{"compound": "BeLiP", "space_group": "No. 194", "method": "optPBE-vdW", "direction-averaged hole mass mh (harmonic mean) [m₀]": 0.480}
{"compound": "H2SSr2", "space_group": "No. 139", "method": "PBEsol", "frequency of the lowest Γ-point optical mode (negative values denote imaginary frequencies) [cm⁻¹]": 95.60, "relative permittivity εr (electronic contribution, averaged over directions)": 4.860, "strong-absorption onset (α = 10 μm⁻¹) [eV]": 3.416, "reflectance (589 nm) [%]": 17.55, "real part of the complex refractive index at 589 nm": 2.442, "optical extinction coefficient at a wavelength of 589 nm": 0.000}
{"compound": "AlCo3W2", "space_group": "No. 123", "system": "at the lattice parameters of Ti2Co3Al", "method": "TM", "DOS within ~0.2 eV of EF [states/eV per atom]": 0.620, "DOS spin polarization near EF [%]": 5.35, "maximum atom-resolved spin moment [Bohr magnetons]": 1.616}
{"compound": "Ag2CuGa2", "space_group": "I4mm", "method": "vdW-DF3-opt1", "V/N [A^3/atom]": 15.6}